Simulation summary

DFT-PBEsol run on RhNiF6 (R-3, No. 148), platinum on the nickel site, 1 in every 4 substituted finished: ΔE_sub = 2.0 eV